Simulation summary

We ran r2SCAN on MoTaN(001) surface (#129) and found that its r2SCAN-calculated fluorine adsorption energy ΔE_F is -1.848 eV.
When inverse perovskite InTi3N(100) surface is calculated with r2SCAN, the r2SCAN-calculated fluorine adsorption energy ΔE_F is -2.223 eV.
We ran r2SCAN on the (001) surface of Fe6Ga2Al (C2/m) (slab: large) and found that its r2SCAN-calculated fluorine adsorption energy ΔE_F is -1.269 eV.
We ran r2SCAN on the (0001) surface of Hf6N (P-31m) (slab: large) and found that its r2SCAN-calculated fluorine adsorption energy ΔE_F is -3.009 eV.
When Al2CoMn(102) surface (#123) (slab: large) is calculated with r2SCAN, the r2SCAN-calculated fluorine adsorption energy ΔE_F is -1.57 eV.
We ran r2SCAN on cubic Laves phase W2Zr and found that its r2SCAN-calculated fluorine adsorption energy ΔE_F is -2.684 eV.
When the (11-20) surface of Ti2SnC MAX phase (P63/mmc) (slab: large) is calculated with r2SCAN, the r2SCAN-calculated fluorine adsorption energy ΔE_F is -3.24 eV.
When a (210)-oriented surface of ZrGe (zirconium monogermanide) (#62) is calculated with r2SCAN, the r2SCAN-calculated fluorine adsorption energy ΔE_F is -1.722 eV.
We ran r2SCAN on RuTh2(20-1) surface (#12) and found that its r2SCAN-calculated fluorine adsorption energy ΔE_F is -3.027 eV.
When α-zirconium(0001) surface (#194) (slab: large) is calculated with r2SCAN, the r2SCAN-calculated fluorine adsorption energy ΔE_F is -3.07 eV.
When CoMnAs(210) surface (#62) is calculated with r2SCAN, the r2SCAN-calculated fluorine adsorption energy ΔE_F is -1.144 eV.
When the (114) surface of Mn3Co4Si (I4/mmm) is calculated with r2SCAN, the r2SCAN-calculated fluorine adsorption energy ΔE_F is -1.402 eV.
When ZnTi2O(001) surface (#63) (slab: large) is calculated with r2SCAN, the r2SCAN-calculated fluorine adsorption energy ΔE_F is -2.458 eV.
We ran r2SCAN on Al3Ta5C(0001) surface (#193) (slab: large) and found that its r2SCAN-calculated fluorine adsorption energy ΔE_F is -2.182 eV.
When AgCoZr4(001) surface (#123) is calculated with r2SCAN, the r2SCAN-calculated fluorine adsorption energy ΔE_F is -2.092 eV.
We ran r2SCAN on Cr5Si(001) surface (#65) and found that its r2SCAN-calculated fluorine adsorption energy ΔE_F is -1.784 eV.
We ran r2SCAN on MoSb2(20-1) surface (#12) and found that its r2SCAN-calculated fluorine adsorption energy ΔE_F is -0.34 eV.
When Ti4GaC2 (Cmcm) is calculated with r2SCAN (remark: −3.33 eV on another face), the r2SCAN-calculated fluorine adsorption energy ΔE_F is -2.649 eV.
We ran r2SCAN on the (100) surface of YCu4Au8 (I4/mmm) (slab: large) and found that its r2SCAN-calculated fluorine adsorption energy ΔE_F is -1.626 eV.
When L12 Ru3Nb(110) surface (#221) (slab: large) is calculated with r2SCAN, the r2SCAN-calculated fluorine adsorption energy ΔE_F is -1.714 eV.
When Hf4TiC5 (I4/m) is calculated with r2SCAN, the r2SCAN-calculated fluorine adsorption energy ΔE_F is -0.992 eV.
We ran r2SCAN on the (101) surface of TiGe (Pnma) (slab: large) and found that its r2SCAN-calculated fluorine adsorption energy ΔE_F is -2.80 eV.
We ran r2SCAN on Ti4Ge3Si(014) surface (#11) and found that its r2SCAN-calculated fluorine adsorption energy ΔE_F is -1.523 eV.
We ran r2SCAN on FeMnB2(111) surface (#38) and found that its r2SCAN-calculated fluorine adsorption energy ΔE_F is -0.794 eV.
We ran r2SCAN on Ni8U(301) surface (#139) and found that its r2SCAN-calculated fluorine adsorption energy ΔE_F is -1.54 eV.
When ZnHf2N (#194) (slab: large) is calculated with r2SCAN (remark: −2.87 eV on another face), the r2SCAN-calculated fluorine adsorption energy ΔE_F is -3.082 eV.
When Re2NbTi(110) surface (#225) is calculated with r2SCAN, the r2SCAN-calculated fluorine adsorption energy ΔE_F is -1.955 eV.
We ran r2SCAN on the (110) surface of CoNiAl2 (P4/mmm) (slab: large) and found that its r2SCAN-calculated fluorine adsorption energy ΔE_F is -0.999 eV.
When H-phase AlTi2N(0001) surface (slab: large) is calculated with r2SCAN, the r2SCAN-calculated fluorine adsorption energy ΔE_F is -3.10 eV.
When Pb3CuHf5(10-10) surface (#193) is calculated with r2SCAN, the r2SCAN-calculated fluorine adsorption energy ΔE_F is -2.775 eV.
When Al3Ho(111) surface (#221) is calculated with r2SCAN, the r2SCAN-calculated fluorine adsorption energy ΔE_F is -2.034 eV.
When Hf5Ge4(010) surface (#62) is calculated with r2SCAN, the r2SCAN-calculated fluorine adsorption energy ΔE_F is -2.691 eV.